antifluorite Li2O by r2SCAN (remark: or more) → energy separation to the next conduction band at the CBM 5.00 eV, smallest vertical gap to the next band up among states near the conduction band edge 5.00 eV
TlGeSbO6 (space group P312, No. 149) by r2SCAN (remark: or more) → energy separation to the next conduction band at the CBM 5.00 eV, smallest vertical gap to the next band up among states near the conduction band edge 5.00 eV